DFT results

compound & space group & case & theory & remark & Seebeck coefficient at 600 K and a carrier concentration of 1e+18 cm⁻³ [μV K⁻¹] & Seebeck coefficient at 600 K and a carrier concentration of 1e+19 cm⁻³ [μV K⁻¹] & Seebeck coefficient at 600 K and a carrier concentration of 1e+20 cm⁻³ [μV K⁻¹] & Seebeck coefficient at 600 K and a carrier concentration of 1e+21 cm⁻³ [μV K⁻¹] \\
\hline
Ba$_{3}$SSe$_{2}$ & No. 164 & holes & r2SCAN + SOC & - & 677 & 480 & 290 & 135 \\
O$_{8}$V$_{2}$W & No. 8 & n-type conduction & HSE06 + SOC & - & -702 & -504 & -307 & -117 \\
SnSiF6 & Fm-3m & electrons & r2SCAN + SOC & - & -678 & -480 & -285 & -112 \\
BiMgO$_{5}$V & No. 14 & n-type conduction & HSE06 + SOC & - & -767 & -569 & -370 & -169 \\
Ba$_2$ZnUO$_6$ (barium zinc uranium oxide) & No. 225 & n-type carriers & HSE06 + SOC & The electrons are so heavy that they may hop rather than move in bands, which the calculation assumes & -818 & -619 & -420 & -216 \\
Li$_{2}$O$_{6}$TeZr & No. 146 & n-type conduction & r2SCAN + SOC & - & -653 & -455 & -261 & -100 \\
O$_{6}$PdSr$_{4}$ & No. 167 & n-type conduction & HSE06 + SOC & - & -799 & -600 & -402 & -205 \\
AlGaSe$_{4}$Zn & No. 82 & holes & r2SCAN + SOC & - & 684 & 487 & 296 & 136 \\
O$_{4}$SnZr & No. 88 & holes & r2SCAN + SOC & - & 866 & 667 & 470 & 278 \\
Ga$_{4}$O$_{8}$Ti & No. 12 & n-type conduction & r2SCAN + SOC & - & -712 & -514 & -317 & -123 \\
CaN$_{2}$Sn & No. 166 & holes & r2SCAN + SOC & - & 786 & 588 & 390 & 203 \\
CdZn3Se4 & P-4m2 & holes & r2SCAN + SOC & - & 606 & 409 & 224 & 78 \\